Computed values

| Crystal | Space group | System | Theory | Remark | Result |
|---|---|---|---|---|---|
| tetragonal ZnLaSn | I4/mmm, tetragonal | in the unit cell of MgLaSn | SCAN | doubtful: the average over energy may be far from the value at the Fermi level itself, and can even change the other way | density of states N(E) averaged over approximately EF ± 0.2 eV 0.390 states/eV per atom |
| delta′-Ti2N | I41/amd | +2% biaxial strain in the (001) plane, other dimensions held | MN15-L | - | density of states N(E) averaged over approximately EF ± 0.2 eV 0.395 states/eV per atom |
| tetragonal ScAuAg2 | I4/mmm, tetragonal | - | rSCAN | - | density of states N(E) averaged over approximately EF ± 0.2 eV 0.377 states/eV per atom; average band velocity magnitude at EF 5.764 10⁵ m/s |
| MgFePt2 | P4/mmm | +0.5% biaxial strain in the (001) plane | rVV10 | - | density of states N(E) averaged over approximately EF ± 0.2 eV 0.529 states/eV per atom; average band velocity magnitude at EF 4.873 10⁵ m/s; spin polarization near the Fermi level -50.38 %; max. atomic spin moment ms 3.086 μ_B; strain-induced change in total energy 0.428 meV/atom; half-trace of the in-plane stress tensor (compression negative) 1.004 GPa |
| β-Sn | - | +1.5% strain along [100], no Poisson relaxation | WC | - | density of states N(E) averaged over approximately EF ± 0.2 eV 0.494 states/eV per atom; average band velocity magnitude at EF 12.37 10⁵ m/s |
| rhombohedral Ag2ZnIn | R3m, rhombohedral | - | hybrid DFT (HSE06) | - | density of states N(E) averaged over approximately EF ± 0.2 eV 0.251 states/eV per atom; average band velocity magnitude at EF 13.01 10⁵ m/s |
| tetragonal ZnMgS2 | P4/mmm, tetragonal | - | PBEsol+SOC | - | density of states N(E) averaged over approximately EF ± 0.2 eV 0.172 states/eV per atom; average band velocity magnitude at EF 2.596 10⁵ m/s |
| Ti3NbIn2 | P4/mmm | at 10 GPa | DFT (PBEsol) | - | density of states N(E) averaged over approximately EF ± 0.2 eV 0.675 states/eV per atom |